crystal; space group; system; functional; remark; volume [Å³/atom]
Ag2CoAl3; P4/mmm; -; HISS; -; 14.7
Mg3ZnO4; P-43m; -; r2SCAN; -; 11.8
Ca6PtO8; Fm-3m; -; PET-OMat-S (machine-learned potential); -; 14.4
TiNiCo4; F-43m; -; MACE-MPA-0 (machine-learned potential); -; 12.0
MgSnPAs; I2_12_12_1; -; PET-MAD-S 1.6 (machine-learned potential); -; 26.5
KNa2TlBrCl3; Pm; (001) plane strained biaxially by -1.5%; SevenNet-0 (machine-learned potential); -; 28.6
MgTa3B8; P6/mmm; -; SevenNet-0 (machine-learned potential); -; 9.3
InAl4N2P3; R3m; -; HSEsol; -; 16.9
Na8Se3O; Pm-3m; -; LDA; -; 21.5
CaGa2S2Se2; Cccm; -; SevenNet-l3i5 (machine-learned potential); -; 24.4
Ba4C3F; Pm-3m; -; r²SCAN-L; -; 24.3
ordered Ba0.5Ca0.5Se3; Amm2; -; HSE06; -; 31.6
LuYO3; P2_1/m; -; PBEsol; -; 15.8
AgYZn4; P6/mmm; -; AM05; -; 17.1
Sr2CaSnTe2Se2; P2/m; -; r2SCAN; -; 32.3
Au3Ag; Pmm2; -; r2SCAN; -; 17.5
Pd7Au; Fm-3m; -; optB88-vdW; -; 15.8
Na2CuAs; Cmcm; +1% uniaxial strain along [001]; HSE06; -; 21.3
RbNaMgZnAs2; Pmm2; -; r2SCAN; -; 25.8
CaMgZn2Al; I-4m2; -; LDA; -; 19.5
MgLu3O; Pm-3m; -; rev-vdW-DF2; -; 20.5
Sr4Te2Br3Cl; Cm; -; rVV10; -; 34.8
cubic rubidium hexabromotellurate; -; -; PET-OMat-S (machine-learned potential); -; 38.3
V2Nb2CN; P3m1; -; PET-MAD-S 1.6 (machine-learned potential); -; 12.2
HfCu3Se2S2; Cmm2; -; HSEsol; doubtful: it relaxed to a cell whose proportions differ from the given one's by over 8%; 21.5
In2GaF5; I4mm; uniaxially strained by +1% along [110]; rVV10; -; 19.9
Hf2ZrSe2Te4; P3m1; uniaxially strained by -1.6% along [11-20]; r²SCAN+D3(BJ); -; 28.7
Nb2BAs; P6_3/mmc; -; PET-OMAD-S (machine-learned potential); -; 14.6
RbTaF6 (rubidium hexafluorotantalate); Fm-3m; -; B3PW91; -; 27.2
YSc2InP; P4/mmm; -; LDA; -; 23.7
Hf2GeSb3; P-4m2; -; PBEsol; -; 21.7
CaMgSe2; R-3m; -; PBEsol; -; 22.7